| compound | functional | remark | migration barrier of the pair of substitutional Si and a vacancy on Cu sites (along [001]) [eV] | migration barrier of the pair of substitutional Si and a vacancy on Cu sites (along [1-30]) [eV] | migration barrier of the Si interstitial or interstitialcy (along [001]) [eV] | migration barrier of the Si interstitial or interstitialcy (along [1-30]) [eV] |
|---|---|---|---|---|---|---|
| Si diffusion along the Σ5 (310)[001] symmetric tilt grain boundary in fcc Cu | GGA-PBEsol | the same calculation in r2SCAN missed its lab check | 0.73 | 0.99 | 0.44 | 1.02 |